compound	symmetry	case	theory	remark	result
CrB-type SrSi	Cmcm	(001) surface, 6.1 Å film	PBEsol	doubtful: it includes the strain energy of another functional's geometry	surface energy γ 0.84 J/m²
BiSbSeTe2	R3m, no. 160	atomically thin sheet, number of layers: 1	PBE+D3(BJ)	doubtful: differences from other cells or methods may come from unequal k-meshes, smearings or other settings	direction-averaged hole mass mh (harmonic mean) 0.284 m₀
HfRhGa	P-62m, no. 189	(10-10)-oriented surface, thickness t = 12.5 Å	PET-OMAD-S (machine-learned potential)	-	surface energy γ 1.99 J/m²
Sn3PbO4	-	neutral vacancy on the Sn sublattice (site 1 of 2) in a sheet, 32-atom cell, μi = μi(pure element)	r²SCAN+rVV10	doubtful: it includes the strain energy of another functional's geometry	E_form 3.16 eV
Si2CGe	R3m	neutral C-on-Si antisite (next to 1 C), 28-atom cell, from the pure elements	r2SCAN	-	E_form 0.04 eV
Fe6CoPtPd2Ni2	Cm	-	PET-OMat-S (machine-learned potential)	-	mean atomic volume 12.6 Å³ per atom
Pb7S6Se	C2/m, no. 12	-	PBEsol	-	computed band gap 0.32 eV
Ni3Sn3Bi	Cm, no. 8	Cu substitutional on Ni (next to 1 Bi, 3 Ni and 6 Sn), with 6.67% copper	PBEsol	-	near-Fermi-level density of states (DOS, window half-width ≈ 0.4 eV) 0.439 states/eV per atom
GaAlO3	R3c, no. 161	(11-20)-oriented surface, thickness t = 4.9 Å	PBE+D3	-	EA 4.86 eV
Cu2Ag4GaSn	Amm2, no. 38	-	PET-OMat-S (machine-learned potential)	doubtful: the cell and its end members may not have kept one structure	mixing enthalpy with respect to P-6m2 Cu6GaSn and P-6m2 Ag6GaSn 55.60 meV atom⁻¹
TaWGe4	Cmmm	(100) surface, 9.4 Å film	WC	-	electron work function 4.17 eV
Nb2Cr2CN	P21/m, no. 11	(010)-oriented surface, thickness t = 6.1 Å	MACE-MPA-0 (machine-learned potential)	-	surface energy γ 2.66 J/m²